When the initial uptake of bis(cyclopentadienyl)dihydridomolybdenum with no inhibitor on H-terminated Si(100)-(2×1) (one H per dimer atom) vs. a-SiO2 (4.1 OH/nm²) (precursor supplied at 10 Pa) is calculated with transition-state theory on rev-vdW-DF2//r2SCAN+rVV10 (no better than guessing on published processes) (remark: this method missed its lab check on sticking probabilities; first steps on ideal surfaces, not a film's selectivity; one patch of a glass that a learned potential made; the slab has a lower form; this approach missed its lab check on selectivity; uptake on H-terminated Si is rough; uptake on SiO2 may be too high), the decadic logarithm of the rate of uptake on H-terminated Si normalised to that on SiO2 (350 °C) is -6.0.